According to PBEsol with a finer k-mesh on r2SCAN+rVV10 geometries, a shorted capacitor of polar (Pca21) Hf0.5Zr0.5O2 (001) between Mo(110) electrodes (8 cation planes thick, ordered alloy, bcc Mo strained to fit the film, abrupt single-domain model, polarization counted from cubic fluorite, with Sc in place of all the outermost cations and 1/2 O removed for each outermost cation at its top interface, polarized away from the top interface) (remark: the same calculation in HSE06 missed its lab check) has an electron SBH at the interface on the tail side of the polarization vector of 2.25 eV, a conduction-band offset from the electrode Fermi level (P toward the interface) of 1.27 eV, a hole barrier height for polarization directed away from the interface of 1.76 eV and a hole SBH at the interface on the head side of the polarization vector of 2.74 eV.
According to PBEsol with a finer k-mesh on r2SCAN+rVV10 geometries, the short-circuited TiN(111)/Pca2_1-ZrO₂(001)/TiN(111) heterostructure with each electrode terminated by its Ti plane (8 cation planes thick, rock-salt TiN strained to fit the film, abrupt single-domain model, polarization counted from cubic fluorite, with 1 O added for each outermost cation at its top interface, polarized away from the top interface) (remark: the same calculation in HSE06 missed its lab check) has an electron SBH at the interface on the tail side of the polarization vector of 1.12 eV, a conduction-band offset from the electrode Fermi level (P toward the interface) of 0.50 eV, a hole barrier height for polarization directed away from the interface of 2.75 eV and a hole SBH at the interface on the head side of the polarization vector of 3.36 eV.
According to TASK on r2SCAN+rVV10 geometries, a shorted capacitor of polar (Pca21) Hf0.5Zr0.5O2 (001) between Ti-ended TiN(111) electrodes (8 cation planes thick, ordered alloy, rock-salt TiN strained to fit the film, abrupt single-domain model, polarization counted from cubic fluorite, with 1/2 O added and 1/2 H added for each outermost cation at its top interface, polarized toward the top interface) (remark: the same calculation in HSE06 missed its lab check) has an electron SBH at the interface on the tail side of the polarization vector of 1.20 eV, a conduction-band offset from the electrode Fermi level (P toward the interface) of 1.17 eV, a hole barrier height for polarization directed away from the interface of 4.16 eV and a hole SBH at the interface on the head side of the polarization vector of 4.19 eV.
At the r2SCAN+rVV10 level, a short-circuited Mo(110)/wurtzite Al₀.₆₇Sc₀.₃₃N(0001)/Mo(110) capacitor (8 cation planes thick, ordered alloy with zigzag chains of the rarer cation, bcc Mo strained to fit the film, abrupt single-domain model, with Al in place of all the outermost cations at its top interface, polarized away from the top interface) (remark: the same calculation in HSE06 missed its lab check) shows an electron SBH at the interface on the tail side of the polarization vector of 0.98 eV, a conduction-band offset from the electrode Fermi level (P toward the interface) of 1.45 eV, a hole barrier height for polarization directed away from the interface of 2.40 eV and a hole SBH at the interface on the head side of the polarization vector of 1.94 eV.